Ru(tmm)(CO)3 adsorbed on Ru(10-15) precovered with 8.9 CO per nm², 1.69 nm² cell, tmm: trimethylenemethane | RPBE//rev-vdW-DF2 (remark: the same calculation in rev-vdW-DF2 missed its lab check on clean surfaces; an adsorbed state may be short-lived) | energy of adsorption (negative = exothermic) 1.41 eV
Hf segregated at the Σ3 (112)[11̄0] symmetric tilt grain boundary in fcc Rh, one solute atom per 0.71 nm² | DFT-r2SCAN (remark: only its sign was checked against measurements) | effect of solute on work of separation, per solute atom, Rice-Wang (positive = cohesion-enhancing, negative = embrittling), without solute rearrangement to other surface sites 0.00 eV | change in work of separation per unit area (solute left in its as-cleaved position) 0.00 J/m²
amorphous In-Zn-O with In:Zn = 1:2, O atom (bonded to 4 Zn; 3.41 Å from the defect) at an O vacancy (charge 0; the missing O was bonded to 2 In and 2 Zn; nearest metals Zn at 1.7 Å, In at 2.1 Å, In at 2.1 Å, Zn at 2.7 Å and Zn at 3.3 Å) | LAK on r2SCAN geometries (remark: such values missed their lab check; a learned potential made the glass; it may ionize in a larger cell; the sign means little, as η is near 1) | C_Q(¹⁷O) -3.04 MHz
zinc-blende GaP (F-43m), Cu on Ga's site, charge 0, spin 1, about C3v symmetry, nucleus: P with 1 Cu at 2.31 Å and 3 Ga at 2.34 to 2.37 Å, 2.31 Å from the atom with the most spin, mean of 3 alike | r2SCAN on HSE06 geometries (remark: sensitive to the k-mesh) | atomic spin population (Voronoi partitioning) 0.217 electrons
titanium disilicide (Cmcm), (100)-oriented surface, C49 structure, axes a < c < b, 15.9 Å slab, relaxed in the 1×1 cell, a cut that shares one atomic plane's atoms between the two sides, with 1 Ti and 1 Si per cell outermost on one side and 1 Ti and 3 Si per cell on the other, on the side cut with 1 Ti and 3 Si per cell outermost, for the Ti atom 1.24 Å below the outermost atom | DFT-r2SCAN (remark: r2SCAN probably overstates the clean faces' magnetism) | outward displacement from the ideal bulk position -0.24 Å | in-plane displacement from the bulk position 0.04 Å | Bader effective charge Q 1.20 e | shortest titanium-silicon distance 2.491 Å | atomic magnetic moment 0.06 μ_B
Si(110) slab with H atoms on the remaining surface sites, band of the Si-H stretch of SiH bonded to three Si (3 modes per cell) beside the reacting site before the step SiHCl3(g) → SiHCl2* + Cl* (at two bonded surface atoms (bare Si and bare Si)), 1.3 nm² cell | DFT-PBEsol (remark: not checked against measurements) | out-of-plane IR intensity per cell 21 km/mol
solvated intermediate in oxidation of the In-Sb bond of cluster InCl₂(H₂O)-SbH₂ (InSb model) by H₂O₂ in aqueous solution, 3 further explicit waters, etchant at 1 mol/L, multistep oxidation; at this point: with the bond whole and a new group other than water on the metal | ωB97M-V/SMD//B3LYP-D4 | Wiberg bond index of the In–Sb bond to the leaving group 0.99 | q_IAO(central In) 0.91 e | IAO partial charge of the leaving antimony atom 0.15 e
H₃PO₄-mediated Si–O bond scission in the SiO₂ model cluster Si(OH)₃-OSi(OH)₃ in water, 2 further explicit waters, etchant at 1 mol/L, associative path | r2SCAN-D4/SMD//B3LYP-D4 (remark: this method missed its lab check) | Gibbs free energy change from the separated reactants to the product complex at 25 °C 7.0 kJ/mol
cubic indium sesquioxide, pair made of the fluorine interstitial and gallium replacing indium, charge 0, spin 1/2, on the In site with 6 O at a mean 2.18 Å, about C1 symmetry, nucleus: In with 6 O at 2.13 to 2.24 Å, 3.47 Å from the atom with the most spin | r2SCAN on HSE06 geometries | ¹¹⁵In nuclear quadrupole coupling constant -107 MHz | atomic spin population (Voronoi partitioning) -0.002 electrons
HfC (Fm-3m), Mn on C's site | DFT-r2SCAN | net Bader charge of manganese -0.47 e | local magnetic moment on Mn 3.00 μ_B | relaxation volume 12.0 Å³ | shortest manganese-hafnium distance 2.31 Å | shortest manganese-carbon distance 2.55 Å
clean Ge(100)-p(2×2) with buckled dimers, N atom (in C6H18N3Sn; bonded to 2 C and Sn) of the adsorbed product of the step Sn(NMe2)4 → Sn(NMe2)3* + NMe2*, coverage 0.78 per nm² | PBEsol ΔSCF on r2SCAN+rVV10 geometries (remark: its lab check passed, but had no case like this; the product may have lower forms) | N 1s core-level binding energy (CLBE, from the surface's pre-adsorption vacuum level, aligned to one measured peak) 403.41 eV
short-circuited TiN(111)/Al₀.₆₇Sc₀.₃₃N(0001)/TiN(111) capacitor with a wurtzite film and Ti-terminated electrodes, 8 cation planes thick, ordered alloy with zigzag chains of the rarer cation, rock-salt TiN strained to fit the film, abrupt single-domain model, with Ta in place of the metal of the electrode's first plane at its top interface, at the bottom electrode | TASK on r2SCAN+rVV10 geometries (remark: the same calculation in r2SCAN+rVV10 missed its lab check; the electrode is strained by up to 5.6%; an electrode reconstructed; includes any change in the interface's bonding) | Φ_n(P away from electrode) − Φ_n(P toward electrode) -1.16 eV
SiO₂/4H-SiC(11̄00) interface with one nearby C atom replaced by Si, 5.6 Å into the 4H-SiC from interface 1, at a site bonded to 4 Si | DFT-HSE06 (remark: one site in one model) | total spin moment in charge state 0 0.00 μ_B | shortest bond distance from the Si atom, to a neighboring Si, charge state 0 2.135 Å | IAO-based partial atomic charge on Si at total charge 0 -0.25 e
m-hafnium dioxide, pair made of strontium replacing hafnium and nitrogen replacing oxygen, charge +3, on the O site with 3 Hf at 2.04 to 2.14 Å, atom: N with 2 O at 1.27 to 1.29 Å, 2 Hf at 2.30 to 2.87 Å and 1 Sr at 2.71 Å, part of the defect | DFT-r2SCAN | ground-state q_Bader(N) 0.52 e
amorphous In-Ga oxide (In:Ga = 1:2), Ga atom (bonded to 4 O at 1.78 to 1.90 Å), defect-free, quenched sample 3 | HSE06 on r2SCAN geometries (remark: such values missed their lab check; a learned potential made the glass) | ⁷¹Ga QCC (C_Q) -28.9 MHz
copper dialuminide (I4/mcm), W randomly substituted for Al, 2.9 per 100 lattice sites, or 4% of the Al sites | r2SCAN on PBEsol geometries | approximate relative contribution of copper to the PDOS at E_F 45 % | approximate relative contribution of aluminum to the PDOS at E_F 34 % | approximate relative contribution of tungsten to the PDOS at E_F 21 %
clean platinum (111) surface, ordered monolayer of the alkyne C6H10 (R-C≡CH → RCC* + ½ H2, R = butyl), 3.75 molecules per nm², 1 per cell | r2SCAN+rVV10 on rev-vdW-DF2 geometries (remark: not checked against measurements) | reaction energy per molecule relative to the uncoated surface and gas-phase molecules (negative = favorable) -1.79 eV | φ (uncoated substrate) 5.85 eV
gaseous MoF3Cl, name: chlorotrifluoromolybdenum | G0W0@ωB97X-D3(BJ)//ωB97X-D3(BJ) (remark: not checked against measurements) | binding energy of the occupied level numbered 1 from the HOMO, degenerate sets counted once 9.8 eV | binding energy of the occupied level numbered 2 from the HOMO, degenerate sets counted once 12.5 eV | binding energy of the occupied level numbered 3 from the HOMO, degenerate sets counted once 13.0 eV | binding energy of the occupied level numbered 4 from the HOMO, degenerate sets counted once 14.0 eV | binding energy of the occupied level numbered 5 from the HOMO, degenerate sets counted once 15.5 eV | binding energy of the occupied level numbered 6 from the HOMO, degenerate sets counted once 15.7 eV
zinc-blende gallium(III) arsenide (F4̄3m), pair made of an arsenic-site vacancy and zinc replacing gallium, charge -1, spin 1/2, about Cs symmetry, nucleus: As with 4 Ga at 2.44 to 2.52 Å, 5.96 Å from the atom with the most spin, mean of 2 alike | r2SCAN on HSE06 geometries (remark: this charge is never the stable one) | ⁷⁵As nuclear quadrupole coupling constant 26.6 MHz | atomic spin population (Voronoi partitioning) 0.027 electrons
aluminium nitride (P6₃mc), cleavage fracture on (112̄2) planes, wurtzite structure, a corrugated cut whose sides interlock by 0.31 Å, with Al outermost on one side and N on the other | DFT-r2SCAN (remark: not checked against measurements; may depend on the slab's thickness) | relaxed work of separation W_sep in the 1×1 surface cell (both surfaces combined) 7.62 J/m²
4H-carborundum (P6₃mc), pair made of interstitial carbon and scandium replacing silicon, 4H polytype, charge +1, on the Si site with 4 C at 1.88 to 1.89 Å and the C site with 4 Si at 1.89 Å, atom: Si with 4 C at 1.84 to 1.88 Å, 2.6 Å from the defect | HSE06 ΔSCF on r2SCAN geometries (remark: such values missed their lab check; the frozen core may make Si's shifts 10 to 20% too large) | Si 2p BE shift referenced to the same crystallographic site in the pristine host 0.82 eV | Si 2p XPS chemical shift vs. the mean of all silicon sites in the defect-free crystal 0.84 eV
amorphous In-Ga-O with In:Ga = 2:1, O atom (bonded to 3 In and 1 Ga at 1.84 to 2.51 Å), defect-free, quenched sample 8 | HSE06 on r2SCAN geometries (remark: such values missed their lab check; a learned potential made the glass) | C_Q(¹⁷O) -3.33 MHz
amorphous Ga-Zn-O with Ga:Zn = 1:1, O atom (bonded to 1 Ga and 3 Zn; 3.24 Å from the defect) at an O vacancy holding one H (charge +1; as H on metal; the missing O was bonded to 2 Ga and 1 Zn; nearest metals Ga at 1.6 Å, Ga at 2.0 Å, Zn at 2.5 Å, Zn at 3.1 Å and Zn at 3.3 Å) | HSE06 on r2SCAN geometries (remark: such values missed their lab check; a learned potential made the glass) | C_Q(¹⁷O) -4.07 MHz
a-InGaZnO (In:Ga:Zn = 3:1:1), H atom (neighbours Zn at 1.63 Å (which has 3 O), In at 1.77 Å (4 O); nearest O at 2.36 and 2.53 Å) at an O vacancy holding one H (charge -1; as H on metal; the missing O was bonded to 2 In and 2 Zn; nearest metals Zn at 1.7 Å, In at 1.9 Å, Zn at 2.2 Å, In at 2.4 Å and Zn at 3.3 Å) | HSE06 on r2SCAN geometries (remark: such values missed their lab check, which had only other elements; a learned potential made the glass; it may ionize in a larger cell; metals trap two of the electrons, and in HSE06 such forms are almost never as stable as charge +1) | electric quadrupole coupling constant C_Q of the ²H nucleus 0.097 MHz | electric-field-gradient (EFG) asymmetry η 0.20
gas-phase dissociative electron attachment e⁻ + MnCp(CO)(NH3) → Mn(CO)(NH3)⁻ + Cp | r2SCAN-D4//ωB97X-D3(BJ) (remark: not checked against measurements; a ground state's spin is unsure) | 0 K thermochemical threshold energy 3.23 eV
the reaction HCHO* → HCO* + H* on Ir(111) precovered with 7.8 Cl per nm², 1.03 nm² cell | r2SCAN+rVV10//rev-vdW-DF2 (remark: the same calculation in rev-vdW-DF2 missed its lab check on clean surfaces' barriers; the layer rearranges into a higher form than its reference, and a lower one may exist; the search may have missed a lower arrangement of the layer) | activation barrier for the back reaction starting from separately adsorbed products 0.59 eV
monoclinic zirconium oxide, arsenic replacing zirconium, net spin 0 μB at charge +1 and 1 μB at charge 0 | DFT-r2SCAN (remark: one charge is never the lowest (negative U); the carrier changes its orbital on the way; the host also self-traps holes; such barriers missed their lab check, and real ones can be far lower) | classical hole-capture energy barrier from the crossing of the configuration-coordinate curves, initial charge 0 0.02 eV | hole capture barrier from Marcus theory (initial charge state 0) 0.01 eV
(0001) slab in vacuum with 6 cation layers cleaved from bulk wurtzite GaN (space group P6_3mc), 2×2 cell, with 1 × (NH2⁻ added on the positive face and H⁺ added on the negative face) per 35 Å² cell | r2SCAN+rVV10 (remark: not checked against measurements; without spin, though a triplet is lower in r2SCAN+rVV10; it may have no barrier to the lower form; only metastable) | average bond distance in metal layer 1 counting from the positively polarised surface 1.960 Å | average bond distance in metal layer 2 counting from the positively polarised surface 1.941 Å | average bond distance in metal layer 3 counting from the positively polarised surface 1.943 Å | average bond distance in metal layer 4 counting from the positively polarised surface 1.943 Å | average bond distance in metal layer 5 counting from the positively polarised surface 1.939 Å | average bond distance in metal layer 6 counting from the positively polarised surface 1.912 Å
fivefold-coordinated site on ScF₃(100), reaction Sc* + 3 F* + 2 iPrOH(g) → Sc vacancy + ScF(OiPr)2(g) + 2 HF(g) at a top Sc atom (originally bonded to 5 F), 1.62 nm² cell | ωB97M-V//r2SCAN+rVV10 (remark: r2SCAN+rVV10 missed its lab check on which materials etch; includes a rearrangement of the surface; the vacancy's form may be peculiar to r2SCAN+rVV10) | ΔE_rxn per atom removed (overall reaction) 6.44 eV
elementary step cyclo[C(CC)CHCHCHCH]* → cyclo[C(CC)CCHCHCH]* + H* on the Al/Ru-terminated RuAl(110) surface | rev-vdW-DF2 | C-H bond length in the transition state (breaking bond) 1.59 Å | abs(ν_imag) at the TS, rigid slab 869 1/cm | Bader charge on the adsorbate in the transition state (net) -1.48 e | zero-point energy correction to the forward activation energy -0.14 eV
a-InGaZnO (In:Ga:Zn = 3:2:1), Ga atom (bonded to 4 O; 3.16 Å from the defect) at interstitial H (charge +1; as a hydroxyl; nearest metals Zn at 2.4 Å, In at 2.6 Å, Zn at 2.8 Å, Ga at 3.2 Å and Ga at 3.4 Å) | HSE06 on r2SCAN geometries (remark: such values missed their lab check; a learned potential made the glass) | ⁷¹Ga QCC (C_Q) 15.5 MHz
wurtzite ZnO (P63mc), Ag on Zn's site next to a vacancy of O, net spin 0 μB at charge +1 and 1 μB at charge 0 | HISS + one-dimensional multiphonon theory with HSE06 coupling (remark: one charge is never the lowest (negative U); from an extrapolated curve; near or past the s-wave limit, so it only shows fast capture; such values missed their lab check badly, and real capture can be far faster) | direct nonradiative multiphonon electron capture cross section at T = 300 K, initial charge state +1 2.8e-12 cm²